First-principles data

r²SCAN ΔSCF run on monoclinic zirconium(IV) oxide, Y_Zr-Ta_Zr, charge 0, atom: Y with 7 O at 2.16 to 2.33 Å, part of the defect (remark: such values missed their lab check, which had only other elements) finished: ΔEB(Y 3d) relative to Y_Zr (q = -1) = 0.25 eV, initial-state term of ΔEB(Y 3d) (reference: Y on the Zr site, defect charge -1) = 0.25 eV, final-state screening term in ΔEB(Y 3d) relative to Y_Zr(q = -1) = 0.00 eV
PBEsol ΔSCF on r²SCAN geometries run on cubic yttrium sesquioxide (Ia-3), Ge_Y-F_O, charge -2, on the Y site with 6 O at 2.25 to 2.33 Å, atom: Y with 5 O at 2.19 to 2.38 Å and 1 F at 2.20 Å, 2.2 Å from the defect (remark: such values missed their lab check, which had only other elements; less sure, as charge may have moved towards the hole) finished: ΔEB(Y 3d) relative to the same site in the perfect lattice = -0.55 eV, ΔEB(Y 3d) relative to the perfect-crystal Y site average = -0.48 eV
PBEsol ΔSCF on r²SCAN geometries run on HfZrO4 (Pc), La on Hf's site next to Y on Hf's site, polar orthorhombic phase, Hf and Zr in alternate (001) planes, charge 0, atom: Y with 8 O at 2.10 to 2.60 Å, part of the defect (remark: such values missed their lab check, which had only other elements) finished: ΔEB(Y 3d) relative to Y_Hf (q = -1) = 0.20 eV
PBEsol ΔSCF on r²SCAN geometries run on alpha-aluminum(III) oxide (R-3c), Y_Al-F_O, charge +1, atom: Y with 8 O at 2.03 to 3.06 Å and 1 F at 2.39 Å, part of the defect (remark: such values missed their lab check, which had only other elements) finished: ΔEB(Y 3d) relative to Y_Al (q = 0) = 0.69 eV